Computed values

In-Ga-Zn oxide (amorphous, 10:1:1 metal atomic ratio), In atom (bonded to 5 O; 2.58 Å from the defect) at interstitial H (charge +1; as a hydroxyl; nearest metals In at 2.6 Å, In at 2.6 Å, Zn at 2.7 Å, In at 2.8 Å and In at 3.3 Å) by DFT (r2SCAN) (remark: such values missed their lab check, which had only other elements; a learned potential made the glass) -> quadrupole coupling C_Q of ¹¹⁵In 246 MHz, field-gradient asymmetry η 0.40
amorphous In-Ga mixed oxide with a molar In-to-Ga ratio of 2:1, In atom (bonded to 7 O at 2.12 to 2.52 Å), sample 4, generated by quenching, no defect introduced by r²SCAN with semicore states (remark: such values missed their lab check, which had only other elements; a learned potential made the glass) -> quadrupole coupling C_Q of ¹¹⁵In 306 MHz